| formula | space group | case | functional | remark | result |
|---|---|---|---|---|---|
| gas-phase oxidative addition RhCp(CO) + CH3CH2I → Rh(C2H5)CpI(CO) | - | - | transition-state theory with Eckart tunneling on PW6B95-D3(BJ)//ωB97X-D3(BJ) | the same calculation in ωB97M-V missed its lab check on rates; overstated, as the saddle lies below the reactants; may be far slower at low pressure; backside and radical paths weren't searched | log₁₀ of the second-order rate constant (cm³ molecule⁻¹ s⁻¹) in the infinite-pressure limit at 100 °C -12.1; log₁₀ of the second-order rate constant (cm³ molecule⁻¹ s⁻¹) in the infinite-pressure limit at 200 °C -12.9; log₁₀ of the second-order rate constant (cm³ molecule⁻¹ s⁻¹) in the infinite-pressure limit at 300 °C -13.3; log₁₀ of the second-order rate constant (cm³ molecule⁻¹ s⁻¹) in the infinite-pressure limit at 400 °C -13.6 |
| rutile tin(IV) oxide | - | iron-on-tin substitution, charge -1, spin 5/2, about D2h symmetry, nucleus: Sn with 6 O at 2.05 to 2.07 Å, 4.76 Å from the atom with the most spin, mean of 4 alike | HSE06 | the isotropic part lacks core polarization | principal ¹¹⁹Sn hyperfine coupling constant of smallest magnitude 0.15 MHz; A(¹¹⁹Sn) principal value (middle in magnitude) 0.90 MHz; tin-119 hyperfine tensor eigenvalue with the largest absolute value 0.91 MHz |
| Si$_4$O$_5$N$_2$ glass | - | reaction Si-O + HF → Si-F + H-O of one molecule with one Si-O bond, for one representative 1.61 Å Si–O bond, attacked Si coordinated by 2 O and 2 N, leaving O by 2 Si, Si–O–Si angle 167° | r2SCAN+rVV10 | a learned potential made the glass | calculated zone-center band gap of the bare supercell before adding the molecule 4.25 eV; calculated Γ-point electronic gap of the cell in the initial state (molecule in place, not yet reacted) 4.28 eV; calculated zone-centre energy gap of the cell at the product geometry 4.29 eV |
| N/Cu(110) (single adatom) | - | - | r2SCAN+rVV10 | - | d$_{TS}$(ad–Cu), shortest, lowest-barrier hop 1.87 Å; adatom height at the transition state of the easiest hop, relative to the clean surface's outermost atom 0.44 Å; net Bader charge at the saddle point of the lowest-energy hopping path -1.08 e; adatom spin moment magnitude (Hirshfeld) at the lowest-barrier hopping saddle point 0.00 μ_B |
| electron-impact ion-pair formation from gas-phase SF$_2$Cl giving SF$_2$⁺ and Cl⁻ | - | - | ωB97M-V//ωB97X-D3(BJ) | not checked against measurements | 0 K thermochemical threshold energy 7.46 eV |
| rock salt-type GaN:Er (25% of cations) | - | relaxed lattice parameters and positions (zero stress), one Ga$_{36}$Er$_{12}$N$_{48}$ SQS, no configurational averaging | PBEsol | the same calculation in HSE06 missed its lab check; 4f levels left out | calculated E$_{gap}$ (counting any defect levels) 1.57 eV |
| gas-phase dissociation Si(GeH3)(OMe)3⁺ → Si(GeH3)(OMe)2 + OCH3⁺ (rearranged) | - | - | ωB97M-V//ωB97X-D3(BJ) | not checked against measurements | fragmentation energy at 0 K 3.72 eV |
| low quartz (silicon(IV) oxide) | - | arsenic-on-silicon substitution adjacent to an aluminum-on-silicon substitution, charge -1, spin 1/2, about C1 symmetry, nucleus: O with 1 As at 1.69 Å and 1 Al at 1.75 Å, 1.69 Å from the atom with the most spin | HSE06 | this charge is never the stable one | isotropic ¹⁷O hyperfine constant A$_{iso}$ -16.4 MHz; axial component of the ¹⁷O hyperfine tensor, (A∥ − A$_{iso}$)/2 -11.7 MHz; eQV_zz/h at the ¹⁷O nucleus -7.89 MHz; η$_Q$ 0.28; Voronoi spin population of the atom 0.059 electrons; integrated s spin density inside the atomic PAW sphere 0.002 electrons |
| an isolated pair of neutral S and Xe atoms | - | lowest electronic state found, head-on collision, by centre-of-mass energy | scalar-relativistic ωB97M-V | not checked against measurements | closest-approach distance at 1 eV 2.146 Å; closest-approach distance at 3 eV 1.934 Å; closest-approach distance at 10 eV 1.686 Å; closest-approach distance at 30 eV 1.438 Å; closest-approach distance at 100 eV 1.136 Å; closest-approach distance at 300 eV 0.844 Å |
| gas-phase reaction Al(CH3CH(CH3)O)(CH3)2 + cyclo[NHSiH2NHSiH2] → Al(cyclo[NSiH2NHSiH2])(CH3)2 + CH3CH(CH3)OH | - | second reactant: a molecular model of a silazane ring of two Si; surface modeled: silicon nitride | ωB97M-V//ωB97X-D3(BJ) | not checked against measurements; a structure keeps a stray imaginary mode | heat of reaction ΔH at 298 K 24.3 kJ mol⁻¹; ΔG$_r$ at 1 bar and 100 °C 25.7 kJ mol⁻¹; ΔG$_r$ at 1 bar and 200 °C 26.2 kJ mol⁻¹; ΔG$_r$ at 1 bar and 300 °C 26.7 kJ mol⁻¹; ΔG$_r$ at 1 bar and 400 °C 27.3 kJ mol⁻¹ |
| InGaZnO$_4$ in a low-density amorphous state at 4.75 g/cm³ | - | O atom (bonded to 2 In and 1 Ga; 2.67 Å from the defect) at interstitial H (charge -1; as H on metal; nearest metals In at 1.9 Å, In at 1.9 Å, Ga at 3.2 Å, Ga at 3.2 Å and Zn at 3.3 Å) | r2SCAN | such values missed their lab check; a learned potential made the glass; usually not the lowest form at this charge; includes a lasting rearrangement of the glass | NQCC C_Q for ¹⁷O 3.99 MHz; asymmetry parameter η of the electric field gradient tensor 0.41 |
| amorphous Al2O3 with 7.2 OH per nm² | - | Cl atom (bonded to Si; accepting an H bond from O) of intact adsorbed SiH2Cl2, coverage 0.90 per nm² | r2SCAN+rVV10 | one small patch, and a learned potential made the glass; the surface is metastable, as it has a lower form; a bond of the surface opens | internuclear distance of the chlorine-silicon bond 2.07 Å; hydrogen-bond distance to the H of the donor O–H group 2.58 Å; height along the surface normal, measured from the adsorbate-free slab's topmost heavy atom 1.3 Å |
| Y-substituted wurtzite GaN (8.33% cation-site substitution) | - | film orientation (0001), +3% biaxial strain, Ga$_{44}$Y$_4$N$_{48}$ simulation cell, one quasi-random structure | PBEsol | not checked against measurements | static dielectric constant perpendicular to c at fixed strain 11.81; ε$_∥$(0) for E ∥ c at fixed strain 13.11 |
| gas-phase dissociative ionization e⁻ + MoO2Cl(NMe2) → MoO2Cl⁺ + NMe2 + 2 e⁻ | - | - | B2GP-PLYP-D3(BJ)//ωB97X-D3(BJ) | not checked against measurements | 0 K thermochemical threshold energy 12.95 eV |
| oxidation of the Si–H bond in the silicon cluster model Si(SiH$_3$)$_2$(OH)–H by aqueous H$_2$O$_2$ | - | alternative to the lowest reaction path found, via single-step oxidation, 3 extra explicit waters, c(etchant) = 1 mol/L | ωB97M-V/SMD//B3LYP-D4 | this method missed its lab check; probably too high, as this functional overestimates saddles with a long O-O bond | ΔG‡ at 25 °C (maximum rise in G from the reactants or any prior minimum) 166.4 kJ mol⁻¹ |
| bare W(110) | - | tetrakis(dimethylamido)hafnium adsorbed on a full inhibitor layer of (diethylamino)trimethylsilane (bound by SiMe3(NEt2) → SiC7H18N* + ½ H2; 2.0 per nm²), less one molecule per cell,, 1.48 nm² cell, gas at 10 Pa | transition-state theory on optB88-vdW//r2SCAN+rVV10 | not checked against measurements; with estimated vibrations | log10 of the equilibrium fractional coverage by the intact molecule at 250 °C, ignoring reactions -3.7 |
| the reaction BHOCH(CH2N(CH3)2)(CH3)* → dmap* + BH* on Ni(111) | - | dmap: 1-dimethylamino-2-propoxide | harmonic transition-state theory on RPBE//rev-vdW-DF2 | - | 200 °C forward rate constant, log10(k/s⁻¹) -3.9; 300 °C forward rate constant, log10(k/s⁻¹) -0.9; 400 °C forward rate constant, log10(k/s⁻¹) 1.1; log10(k$_{rev}$/s⁻¹) at 300 °C, per site at unit coverages 5.7 |
| amorphous 2:2:1 indium-gallium-zinc oxide | - | Ga atom (bonded to 4 O at 1.83 to 1.94 Å), quenched, defect-free, sample ID 7 | r2SCAN | such values missed their lab check; a learned potential made the glass | ⁷¹Ga quadrupolar coupling constant C_Q 20.0 MHz; asymmetry parameter η of the electric field gradient tensor 0.52 |
| NiCl2(10-14) | - | reaction NiI2* → Ni vacancy + NiI2(g) at a top Ni atom (originally bonded to 5 Cl), 1.44 nm² cell | r2SCAN+rVV10 | not checked against measurements | desorption energy of the volatile etch product 3.19 eV |
| surface reaction SiHOC(CH$_3$)(CHC(CH$_3$)(O))(ads) → acac(ads) + SiH(ads) on IrSi(011) with Si termination (lattice parameters b < a < c) | - | acac: acetylacetonate | harmonic transition-state theory on r2SCAN+rVV10//rev-vdW-DF2 | the same calculation in rev-vdW-DF2 missed its lab check on barriers; a much lower path may exist | 200 °C forward rate constant, log10(k/s⁻¹) -1.1; 300 °C forward rate constant, log10(k/s⁻¹) 1.7; 400 °C forward rate constant, log10(k/s⁻¹) 3.6; log10(k$_{rev}$/s⁻¹) at 300 °C, per site at unit coverages 8.6 |
| BN | F-43m | Si on B's site, charge +1, no free-carrier scattering | r2SCAN + T-matrix and Boltzmann transport | this method missed its lab check on dopants that give free carriers; the defect's scattering is probably a little low | defect concentration for a 10% reduction in lattice thermal conductivity at 300 K 1.1e+19 cm⁻³; defect concentration for a 50% reduction in lattice thermal conductivity at 300 K 2.1e+20 cm⁻³ |
| reaction NH$_3$* + I* → NH$_2$* + HI* on the Al/Ni-terminated NiAl(110) surface | - | - | harmonic transition-state theory on RPBE//rev-vdW-DF2 | - | log10(k$_f$/s⁻¹) at 200 °C, per site at unit coverages -7.9; log10(k$_f$/s⁻¹) at 300 °C, per site at unit coverages -4.4; log10(k$_f$/s⁻¹) at 400 °C, per site at unit coverages -2.0; log10(k$_{rev}$/s⁻¹) at 300 °C, per site at unit coverages 8.2 |
| an O vacancy with added 2 H near the interface of amorphous Al2O3 on amorphous InGaZnO4 | - | 2.0 Å into the amorphous Al2O3 from interface 2 | r2SCAN | one site in one model; one charge is only metastable; the passivant doesn't stay bonded at the defect; includes a wider rearrangement of the stack; an unsure charge correction; its depth differs with its charge; the same calculation in HSE06 missed its lab check | Fermi level above the amorphous InGaZnO$_4$ VBM at which charge states +4 and +2 have equal formation energy 1.70 eV |
| surface reaction SiF$_2$N(CH$_3$)$_2$(a) → N(CH$_3$)$_2$(a) + SiF$_2$(a) over Ni-terminated Ni$_2$Si(100) (δ phase, axes b < a < c) | - | - | harmonic transition-state theory on rev-vdW-DF2 | this method missed its lab check on barriers; a lower minimum than the products' lies just after the saddle | log10(k$_{rev}$/s⁻¹) at 300 °C, per site at unit coverages 8.0 |
| O vacancy near the amorphous Al$_2$O$_3$/β-Ga$_2$O$_3$(-201) interface | - | d = 1.9 Å from interface 2 into a-Al$_2$O$_3$, local coordination 3 × Al | TASK | one site in one model; shallow levels aren't counted; a lower structure may be missing | stable charge across the gap of β-Ga2O3 2 e |
| gas-phase reaction e + Sn(NH$_2$) → NH$_2$⁺ + Sn + 2e | - | - | r2SCAN-D4//ωB97X-D3(BJ) | not checked against measurements; an atom's spin-orbit lowering may be too small | 0 K thermochemical threshold energy 14.05 eV |
| gaseous SiH3(OCH2CF3)⁻ | - | doublet, anion of: (2,2,2-trifluoroethoxy)silane | ωB97X-D3(BJ) | the ion is at best metastable | vibrational zero-point energy 1.881 eV |
| tantalum(IV) carbide (TaC) | Fm-3m | germanium diffusion via vacancies, replacing carbon, with a carbon-site vacancy as its partner | RPBE on r2SCAN geometries | the same calculation in r2SCAN missed its lab check | E$_a$ for diffusion at constant c$_v$ 3.47 eV |
| W/1H-MoSe$_2$ free-standing monolayer with a four-Se vacancy cluster made of two adjacent empty columns (one W atom) | - | - | r2SCAN+rVV10 | not checked against measurements; leaving the opening costs more; a lower state that displaces an atom of the sheet isn't counted | cross-layer diffusion barrier from the global-minimum site 0.97 eV |
| Pca2₁ HfO$_2$ with 9.38% Ce on the cation sites | - | relaxed lattice parameters and positions (zero stress), one Hf$_{29}$Ce$_3$O$_{64}$ SQS, no configurational averaging | r2SCAN+rVV10 | - | density (ρ) 10.142 g/cm³; effective polar vibrational mode frequency 298 cm⁻¹ |
| gas-phase reaction TaCl4I → TaCl3I + Cl | - | - | a collision-limit estimate on ωB97M-V//PBE0-D3(BJ) | not checked against measurements | common logarithm of an upper bound on the high-pressure-limit rate constant in s⁻¹ at 200 °C -19.4; common logarithm of an upper bound on the high-pressure-limit rate constant in s⁻¹ at 300 °C -13.0; common logarithm of an upper bound on the high-pressure-limit rate constant in s⁻¹ at 400 °C -8.5 |
| clean Si(001)-2×1 | - | reaction BH3(g) → BH2* + H* (dissociative adsorption; BH2 goes to the Ge atom and H to the Si atom) at the two atoms of one dimer (bare Si and bare Ge), 2.36 nm² cell | RPBE//r2SCAN+rVV10 | not checked against measurements | reactant adsorption energy (negative if bound) -1.26 eV |